## Pm-3m SrMnO3(100) on I4mm BaSrTi2O6(110) [perovskite (100)]
r²SCAN+rVV10 results
work of separation: 3.08 J/m²
shortest distance across: 1.88 Å
interface dipole: 3.68 eV

## PbSn0.75Ti0.25O3/SrZr0.25Sn0.75O3 on PrScO3(001)
a dielectric-dependent hybrid with spin–orbit coupling results
hole barrier from the first layer into the second: 1.114 eV
calculated first layer's gap: 3.453 eV
calculated second layer's gap: 5.426 eV

## Sb(0001) coating on lithium niobate-structured LiNbO3(11−20)
r²SCAN+rVV10 results
remark: this method failed a lab check: a work of adhesion's change between two substrates
work of separation: 0.32 J/m²
work of adhesion (at most twice the metal's surface energy): 0.32 J/m²

## Fm-3m Au(111) on P-1 Te3SeO8(001)
r²SCAN+rVV10 with HSE06 band edges results
remark: this method failed a lab check: a barrier's change between two metals on one substrate
electron barrier: 1.62 eV
hole barrier: 2.30 eV

## Cl as an interstitial at the interface of Si0.5Ge0.5 on Si(001), 1.69×10¹⁴ per cm²
r²SCAN results
remark: the alloy is an ordered stand-in
energy relative to the main interface site (as an interstitial, in the interior of Si): 0.09 eV
energy relative to the main interface site (as an interstitial, in the interface): 0.00 eV
energy relative to the main interface site (as an interstitial, in the interior of Si0.5Ge0.5): 0.02 eV

## scheelite-type HfGeO4(001) deposited on Ruddlesden-Popper Ba2ZrS4(001)
r²SCAN+rVV10 results
work of separation: 0.91 J/m²
shortest distance across: 2.71 Å
interface dipole: 1.53 eV

## Pm-3m NdZn(110) on F-43m InP(110)
r²SCAN+rVV10 with HSE06 band edges results
remark: this method failed a lab check: a barrier's change between two metals on one substrate; 4f levels left out
electron barrier: 0.15 eV
hole barrier: 1.24 eV

## orthorhombic PtSi(101) deposited on rhombohedral Bi2Se3(0001)
r²SCAN+rVV10 results
remark: this method failed a lab check: work of separation
work of separation: 0.64 J/m²

## Cu(111) coating on Fe2P-structured Pd2Si(0001)
r²SCAN+rVV10 results
work of separation: 2.97 J/m²
work of adhesion (at most twice the metal's surface energy): 2.97 J/m²
contact angle: 53 degrees
spacing: 1.97 Å

## Nb(100) contact to 1L WSi2N4
r²SCAN+rVV10 with HSE06 band edges results
remark: the sheet didn't stay whole; this method failed a lab check: a barrier's change between two contacts, against spectra
electron barrier: 0.806 eV
hole barrier: 1.888 eV

## Ir(111) coating on sinoite-structured Si2N2O(110)
r²SCAN+rVV10 results
remark: this method failed its lab check
work of separation: 2.07 J/m²
work of adhesion (at most twice the metal's surface energy): 2.07 J/m²
contact angle: 107 degrees

## Y3Si5/Si(111) interface, with As segregation
r²SCAN results
interface energy: 0.13 J/m²